| compound | space group | case | expt. | theory | result |
|---|---|---|---|---|---|
| Al1 Na1 O4 Si1 | Pc | no spin | Al1 Na1 O4 Si1 (carnegieite): formation enthalpy -2104.3 kJ/mol (298 K) | r2SCAN+rVV10 | formation energy from the elements -2.96 eV per atom |
| cubic perovskite SrSiO₃ | - | - | SrSiO3 (C2/c): formation enthalpy -1633.9 kJ/mol, or -3.3868 eV/atom (298 K) | HSE | formation energy from the elements -2.82 eV per atom |
| Al8 Cu1 | I4/mmm | - | - | r²SCAN | rms Fermi velocity 12.55 10⁵ m/s; anisotropy ratio of the plasma frequency (max/min) 1.15 |
| Cl3 In1 Sn1 | Cmcm | - | - | the Bethe-Salpeter equation (on r2SCAN's bands) | lowest singlet exciton binding energy from the Bethe–Salpeter equation 0.201 eV; energy spacing from the lowest singlet exciton (S1) to the first nondark one 0.000 meV |
| Ta₂AlC MAX phase | - | - | - | r²SCAN | current spin polarisation (positive for majority spin) 0.0 %; lowest Drude plasma frequency in any crystal direction 2.49 eV; ωp (maximum over directions) 5.96 eV; resistivity scaling figure of merit ρ0 × λ 14.0 10⁻¹⁶ Ω m²; resistivity × electron MFP, best axis 10.3 10⁻¹⁶ Ω m²; worst-axis ρλ product 47.6 10⁻¹⁶ Ω m² |
| Ag1 Be3 Sc3 Si2 | P6̄2m | - | - | r²SCAN | magnetization M 0.00 Bohr magnetons per atom |
| K1 N2 Na2 Ni2 | Immm | - | - | r2SCAN+rVV10 | formation energy from the elements -0.16 eV per atom |
| YScS3 | Cmcm | gap: HSE06, wavelength: 589, thickness: 500 | - | an independent-particle absorption spectrum (PBEsol, shifted to HSE06's gap) | calculated absorption onset offset E_onset − Eg 1.15 eV; refractive index n (λ = 589 nm) 3.16; birefringence Δn at 589 nm 0.182 |